Calculated properties

Ir2Cu2S3O3 (Cm); r²SCAN; calculated density 7.306 g cm⁻³; ⟨d$_{NN}$⟩ 2.032 angstrom; lattice parameter a 5.613 angstrom; lattice parameter b 9.668 angstrom; unit cell dimension c 6.135 angstrom; angle between the a and c axes of the conventional cell 116.5 degrees
Ba2GeP2 (P21/c); GW (G0W0 from r2SCAN); calculated maximum bandgap in the neighbourhood of the Fermi energy 1.053 eV; calculated E$_{LUMO}$ − E$_{HOMO}$ 1.053 eV
TiWSi (Pnma), neutral missing Si atom (VSi), 24-atom supercell, referenced to the pure elements; GGA-PBEsol; formation enthalpy 3.8 eV
La3GeN, (100) film, about 10 Å thick (on the ordered crystal's own axes), with Gd for the outermost La; GGA-PBEsol; WF 2.3 eV